Calculations on an ordered monolayer of the amine C8H19N (R-NH2 → RNH2*, R = octyl) on bare Cu(111) surface (areal density 3.64 nm⁻², 1-molecule supercell) with optB88-vdW on rev-vdW-DF2 geometries (remark: this kind of calculation missed its lab check; such changes were mostly too negative; noisy by about 0.05 eV) yield a change in work function on coating of -2.40 eV. With rev-vdW-DF2, we obtain for an ordered monolayer of the sulfonic acid C12H26O3S (R-SO3H → RSO3* + H*, R = dodecyl, H* on a surface anion) on bare (001) surface of the monoclinic polymorph of HfO2 (areal density 3.79 nm⁻², 1-molecule supercell) (remark: this kind of calculation missed its lab check; such changes were mostly too negative) a change in work function on coating (the step in the vacuum level, with no band bending) of -1.29 eV.